Simulation summary

crystal, space group, case, functional, remark, result, measured
LaLuO3, "P3m1, no. 156", -, PBE+D3(BJ), -, orientationally averaged effective hole mass (harmonic average) 5.043 m0, -
SnSi5C6, "Pm, no. 6", biaxially strained by +0.75% in the (001) plane, GGA-PBEsol, -, orientationally averaged effective hole mass (harmonic average) 0.546 m0, -
ordered AlSe0.5S0.5, "R3m, no. 160", in the unit cell of Ga2SeS, PBE+D3(BJ), -, orientationally averaged effective hole mass (harmonic average) 0.453 m0, -
YGaAl2N4, "C2/m, no. 12", -, LAK, doubtful: it relaxed to a cell whose proportions differ from the given one's by over 8%, orientationally averaged effective hole mass (harmonic average) 0.493 m0, -
CaGeSn2O6, P4/mmm, -, GGA-PBE, doubtful, orientationally averaged effective hole mass (harmonic average) 1.203 m0, -
ScCu2AlO4, P-3m1, -, GGA-PBEsol, doubtful, orientationally averaged effective hole mass (harmonic average) 1.248 m0, -
ordered Sb2Se1.5S1.5, "Pmn21, no. 31", "-2.4% (010) biaxial strain, out-of-plane dimension fixed", LDA, -, orientationally averaged effective hole mass (harmonic average) 1.012 m0; strain energy 10.85 meV atom⁻¹; avg. in-plane stress (+ = tension) -3.125 GPa, -
TiSi6C7, R3m, +0.75% uniaxial strain along [0001], GGA-PBEsol, -, orientationally averaged effective hole mass (harmonic average) 0.805 m0; strain energy 0.861 meV atom⁻¹; σ_uniaxial (tensile > 0) 3.510 GPa, -
AsFeO3, "R3m, no. 160", -, GGA-PBE, -, orientationally averaged effective hole mass (harmonic average) 1.560 m0; highest spin magnetic moment among all atomic sites 3.765 Bohr magnetons, -
TiO2, "P6222, no. 180", -, GGA-PBE, doubtful, orientationally averaged effective hole mass (harmonic average) 1.694 m0, "TiO2 (anatase, I41/amd): hole mass = 0.8 m_e (298 K)"
Ca4CCl4, "I4/mmm, no. 139", -, GGA-PBEsol, doubtful, orientationally averaged effective hole mass (harmonic average) 0.416 m0, -
CuAu-ordered Ga0.5Al0.5As, "P-4m2, no. 115", -, PBE+D3, -, orientationally averaged effective hole mass (harmonic average) 0.141 m0, -
HfGeO4, "I-4m2, no. 119", -, r²SCAN, -, orientationally averaged effective hole mass (harmonic average) 3.737 m0, -
cristobalite-type BPO4, I-4, +0.5% uniaxial strain along [100], GGA-PBE, doubtful, orientationally averaged effective hole mass (harmonic average) 3.841 m0, -
SnSSe, "Cm, no. 8", -, LDA, -, orientationally averaged effective hole mass (harmonic average) 0.425 m0, -
GaAsP2Te6, "P21, no. 4", -, SCAN, doubtful: the gap is so narrow that the bands may be inverted, orientationally averaged effective hole mass (harmonic average) 0.312 m0, -
BiYO3, "Pmm2, no. 25", -, PBE+D3(BJ), -, orientationally averaged effective hole mass (harmonic average) 1.184 m0, -
CSi2O6, "C222, no. 21", -, r²SCAN, doubtful, orientationally averaged effective hole mass (harmonic average) 2.422 m0, -
Cu2WS2Se2, -, "sheet, +1.6% biaxial strain in its plane", GLLB-SC, -, orientationally averaged effective hole mass (harmonic average) 0.530 m0, -
Lu3NbO7, "Cmcm, no. 63", -, revTPSS, -, orientationally averaged effective hole mass (harmonic average) 2.126 m0, -
Sc2O2Se, "I4/mmm, no. 139", pressure: 5 GPa, GGA-PBE, -, orientationally averaged effective hole mass (harmonic average) 0.478 m0, -
KAgAlF5, "Pmmm, no. 47", -, GGA-PBE, doubtful, orientationally averaged effective hole mass (harmonic average) 5.046 m0, -
Mg2SiO4, P-3m1, +2% uniaxial strain along [0001], r²SCAN, -, orientationally averaged effective hole mass (harmonic average) 3.612 m0; strain energy 4.207 meV atom⁻¹; σ_uniaxial (tensile > 0) 6.740 GPa, -
Ge3N4, "P31c, no. 159", biaxially strained by +2% in the (10-10) plane, GGA-PBEsol, doubtful, orientationally averaged effective hole mass (harmonic average) 1.420 m0, -